Calculations on one triplet O2 molecule in a-HfO2 (at one cell's bottleneck, in a ring of 4 Hf and 4 O atoms, centred 1.77 Å from the nearest atom of the undisturbed glass, closest contact O to O 2.09 Å) with transition-state theory on r2SCAN+rVV10 (remark: not checked against measurements; a learned potential made the glass; the search can miss sites where the gas takes an electron or reacts; for the intact gas, which may also react with the glass; the gas is partly an ion, which semilocal DFT favours; some of the gas's spin passes to the glass; a lower path may be missing; uncertain by an order of magnitude or more; a real film may be far more permeable) yield a log10(P in mol/m/s/Pa) for the given cell, dilute-gas regime, 25 °C of -85.5, a log10(P in mol/m/s/Pa) for the given cell, dilute-gas regime, 200 °C of -59.8 and a log10(P in mol/m/s/Pa) for the given cell, dilute-gas regime, 400 °C of -46.7.

Calculations on the gas-phase oxidative addition Pt(acac)2 + N2H4 → Pt(acac)2(NH2)2 (acac: acetylacetonate) with r2SCAN-D4//ωB97X-D3(BJ) (remark: the same calculation in ωB97M-V missed its lab check on activation energies; spin-contaminated) yield an enthalpy of activation at 298 K (singlet pathway, from separated reactants) of 196.9 kJ mol⁻¹.

Calculations on the aqueous reaction C6H16Si4 (SMILES C1[SiH]2C[SiH]3C[SiH]1C[SiH](C2)C3) + H2O → C6H18OSi4 (SMILES C[SiH]1C[SiH]2C[SiH](O)C[SiH](C1)C2) (undissociated species, c = 1 mol/L, pure H2O as implicit solvent only) with PBE0-D3(BJ)/SMD//B3LYP-D4 (remark: checked against only a few measurements) yield a Gibbs free energy of reaction at 25 °C of -48.8 kJ mol⁻¹.

With DFT-r2SCAN, we obtain for P on In's site in zinc-blende InP (space group F-43m) (charge 0, C3v symmetry, local vibrational mode: the highest of 6, 2-fold degenerate) a harmonic frequency ω of 394 cm^-1 and a harmonic vibrational frequency (64-site supercell, single k-point) of 394 cm^-1.

With RPBE//rev-vdW-DF2, we obtain for H2* → 2 H* on I-precovered Ir(111) (5.8 I/nm²) (A = 1.03 nm²) (remark: an adsorbed state may be short-lived; only a state on top of the layer, and a chemisorbed one may have been missed; no saddle, as the path falls straight to the products) a barrier along the proposed path, relative to the adsorbed reactant of 0.12 eV.

Calculations on the (001) surface of TiSi (space group Pnma) (FeB-type structure, axes b < c < a, 20.0 Å slab, relaxed in the 1×1 cell, cut between atomic planes 1.28 Å apart, with Ti outermost on both sides, for the Ti atom 2.46 Å below the outermost atom) with DFT-r2SCAN yield an outward relaxation relative to the bulk-terminated position of -0.03 Å, a lateral displacement relative to the bulk-terminated position of 0.01 Å, a partial charge from Bader analysis of 1.22 e and a d_min(Ti-Si) of 2.573 Å.

Calculations on an In atom (bonded to 5 O; 3.56 Å from the defect) at interstitial H (charge -1; as a hydroxyl; nearest metals Zn at 2.2 Å, In at 2.4 Å, Zn at 2.4 Å, Zn at 2.7 Å and Zn at 3.0 Å) in amorphous In-Ga-Zn-O (In:Ga:Zn = 1:1:2) with HSE06 on r2SCAN geometries (remark: such values missed their lab check, which had only other elements; a learned potential made the glass; it may ionize in a larger cell; metals trap two of the electrons, and in HSE06 such forms are almost never as stable as charge +1) yield a C_Q (e²qQ/h) of ¹¹⁵In of -180 MHz.

With DFT-r2SCAN, we obtain for cobalt aluminide (CoAl) (space group Pm-3m) (under uniaxial strain perpendicular to (111), in-plane lattice parameters fixed) (remark: run without spin, though a magnetic state lies lower at the highest stress) an E_strain at tensile strain ε = 36% of 743.6 meV/atom.

Calculations on the gas-phase reaction Ti(OMe)4 → Ti(OMe)3 + OMe with a collision-limit estimate on ωB97M-V//PBE0-D3(BJ) (remark: not checked against measurements; unsure, as CCSD(T) disagrees) yield an upper bound on log10(k∞/s⁻¹) at 200 °C of -21.3, an upper bound on log10(k∞/s⁻¹) at 300 °C of -14.1 and an upper bound on log10(k∞/s⁻¹) at 400 °C of -9.1.

Calculations on an O atom (bonded to 2 Si at 1.62 to 1.64 Å with an angle of 132°; 4.2 Å from the defect's centre; 0.9 Å into the amorphous SiO2 from the Si0.75Ge0.25/SiO2 interface at the channel's upper face) at a Si vacancy with added 2 H (charge 0; 2.5 Å into the Si0.75Ge0.25 from the Si0.75Ge0.25/SiO2 interface at the channel's upper face) in a stack of HfO2 with an interfacial layer of SiO2 on Si0.75Ge0.25(001) strained to match silicon with HSE06 ΔSCF (remark: atoms' shifts narrowly missed their lab check; one small model of the interface; the alloy is an ordered stand-in) yield a ΔEB(O 1s) relative to the same atom in the defect-free system of 0.00 eV.

With LAK on r2SCAN geometries, we obtain for a Zn atom (bonded to 4 O; 3.76 Å from the defect) at an O vacancy holding one H (charge +1; as H on metal; the missing O was bonded to 1 In, 1 Ga and 1 Zn; nearest metals Ga at 1.8 Å, Zn at 1.9 Å, In at 2.3 Å, Ga at 3.2 Å and Ga at 3.5 Å) in amorphous In-Ga-Zn oxide (In:Ga:Zn = 3:2:1) (remark: such values missed their lab check; a learned potential made the glass) a C_Q(⁶⁷Zn) of -20.5 MHz.

Calculations on ZnSe (F-43m) with 6.25% of the Zn atoms replaced by Ga (1.4×10²¹ cm⁻³) (periodically doped with neutral impurities, r2SCAN cell parameters from before doping, excluding SOC) with DFT-r2SCAN (remark: not checked against measurements; its carriers are neither clearly free nor bound) yield a mean energy of the minority-spin Ga s level in the conduction band (above the valence band edge) of 2.58 eV, a bottom of the minority-spin Ga s level in the conduction band (above the valence band edge) of 2.36 eV, a top of the minority-spin Ga s level in the conduction band (above the valence band edge) of 2.66 eV, a filling of the minority-spin Ga s level in the conduction band of 0.0 % and a share on Ga of the minority-spin Ga s level in the conduction band of 35 %.

Calculations on the aqueous equilibrium [La(C2H3O2)(H2O)8]²⁺ ⇌ [La(C2H3O2)(OH)(H2O)7]⁺ + H⁺ (ligand, in any protonation state: acetate) with PBE0-D3(BJ)/SMD//B3LYP-D4 with no outer waters and a literature proton hydration energy (remark: the same calculation in ωB97M-V/SMD missed its lab check; the method's mean absolute error on like measurements is 4.1 log units) yield an acid dissociation exponent at 25 °C of 13.3.

Calculations on a C atom (bonded to 2 O and C) of intact adsorbed tBuCOOH on bare Co(0001) (coverage 1.19 per nm²) with RPBE ΔSCF on r2SCAN+rVV10 geometries (remark: not checked against measurements) yield a core-level C 1s binding-energy shift (relative to C bonded to 2 O and C in gaseous tBuCOOH, after adding the adsorbate-free surface's work function) of -2.35 eV.

With ωB97M-V//ωB97X-D3(BJ), we obtain for the protonolysis reaction W(CH3)4(NH2)2(g) + NH3(g) → W(CH3)3(NH2)3(g) + CH4(g) a quantum tunnelling correction factor at 100 °C from the Eckart model for the highest transition state of 5.1, a quantum tunnelling correction factor at 200 °C from the Eckart model for the highest transition state of 2.5, a quantum tunnelling correction factor at 300 °C from the Eckart model for the highest transition state of 1.8 and a quantum tunnelling correction factor at 400 °C from the Eckart model for the highest transition state of 1.5.

With harmonic transition-state theory on optB88-vdW//rev-vdW-DF2, we obtain for the reaction Ni(CH2CHCH2)* → Ni* + CH2CHCH2* on Si-terminated NiSi2(111) precovered with 15.6 Ni per nm² (A = 1.15 nm²) (remark: the same calculation in rev-vdW-DF2 missed its lab check on clean surfaces' barriers; the saddle has no imaginary mode on a rigid slab; DFT didn't follow the whole path) a log10(kf/s⁻¹) at 200 °C of -0.6, a log10(kf/s⁻¹) at 300 °C of 1.6, a log10(kf/s⁻¹) at 400 °C of 3.1 and a log10(k_rev/s⁻¹) at 300 °C, per site at unit coverages of 7.2.

Calculations on a Zn atom (bonded to 4 O; 2.46 Å from the defect) at interstitial H (charge +1; as a hydroxyl; nearest metals Zn at 2.3 Å, Zn at 2.5 Å, Ga at 2.6 Å, Zn at 2.8 Å and Zn at 2.9 Å) in gallium zinc oxide (amorphous, 1 Ga per 2 Zn) with DFT-r2SCAN (remark: not checked against measurements; a learned potential made the glass; without the cell's charged background, about 0.2 eV higher per unit of positive charge; with the core hole its sign may differ) yield an initial-state Zn 1s binding energy relative to the average for zinc in the defect-free film of 0.21 eV and an initial-state contribution to the Zn 1s binding energy shift, referenced to the same atom with no defect present of 0.23 eV.

Calculations on hydrolytic cleavage of the indium–phosphorus bond of the InP model compound In(OH)2(H2O)-PH2 by H3O⁺ in aqueous acid (explicit solvation by 6 extra waters, 1 molar etchant, hydrolytic mechanism) with PBE0-D3(BJ)/SMD//B3LYP-D4 (remark: this method missed its lab check; the change with temperature is unreliable; the metal has fewer neighbors than in many solids, so may react far more easily than its film; the metal may hold too few waters; ωB97M-V's barriers on metals are below measured ones) yield a log10 of the reaction rate per bond in 1/s from the Eyring equation at 80 °C with 1 M etchant of 2.8 and a log10 of the reaction rate per bond in 1/s from the Eyring equation at 160 °C with 1 M etchant of 4.5.

Calculations on an In atom (bonded to 5 O; 3.88 Å from the defect) at an O vacancy holding one H (charge +1; as H on metal; the missing O was bonded to 1 In and 2 Ga; nearest metals Ga at 1.9 Å, Ga at 2.5 Å, In at 2.6 Å, In at 2.9 Å and Ga at 3.6 Å) in indium gallium oxide (amorphous, 2 In per 1 Ga) with HSE06 on r2SCAN geometries (remark: such values missed their lab check, which had only other elements; a learned potential made the glass) yield a C_Q (e²qQ/h) of ¹¹⁵In of 153 MHz.

With HISS, we obtain for Ag on Ti's site in tetragonal SrTiO3 (space group I4/mcm) (net spin 1 μB at charge -2 and 0 μB at charge -3) (remark: depends on the cell's size; may include a distortion of the host itself; from an extrapolated curve; such barriers missed their lab check, and real ones can be far lower) a height of the crossing point above the initial-state minimum in the configuration coordinate diagram, hole capture at q = -3 of 0.55 eV.

With LAK ΔSCF on r2SCAN geometries, we obtain for an O atom (of a hydroxyl; neighbours Ga at 1.89 Å (which has 4 O), Ga at 2.11 Å (5 O); H at 0.971 Å; 0.97 Å from the defect) at interstitial H (charge +1; as a hydroxyl; nearest metals Ga at 2.4 Å, Ga at 2.5 Å, Ga at 3.2 Å, Ga at 3.2 Å and In at 3.5 Å) in amorphous In-Ga-Zn oxide (In:Ga:Zn = 2:3:1) (remark: a learned potential made the glass; includes a lasting rearrangement of the glass; without the cell's charged background, about 0.2 eV higher per unit of positive charge) a ΔEB(O 1s) with respect to the pristine-film O average of 1.92 eV.

Calculations on an In atom (bonded to 6 O at 2.08 to 2.48 Å) in indium gallium oxide (amorphous, 1 In per 2 Ga) (defect-free, melt-quenched sample 4) with HSE06 on r2SCAN geometries (remark: such values missed their lab check, which had only other elements; a learned potential made the glass) yield a C_Q (e²qQ/h) of ¹¹⁵In of 217 MHz.

With r2SCAN+rVV10, we obtain for the α-MoO3(010)-supported W_4 cluster (bare support) (most stable configuration found, no reaction with the surface) (remark: this method missed its lab check; an atom lies within the surface; includes a change of depth between the clusters; a larger cell may hold a lower, longer shape; rests on an intact structure that is metastable against reacting with the surface) an energy cost of dividing into two surface-bound clusters with 2 and 2 atoms of 0.08 eV.

Calculations on one triplet O2 molecule in a-Al2O3 (most favorable site in one cell, center to nearest glass atom 1.65 Å before insertion, shortest contact after insertion 2.55 Å for O–Al) with r2SCAN+rVV10 (remark: not checked against measurements; a learned potential made the glass; bonds of the glass change; the search can miss sites where the gas takes an electron or reacts) yield a ΔE_sol (free gas → dissolved state, negative if exothermic) of 0.39 eV and a zero-point energy correction to the solution energy of 0.05 eV.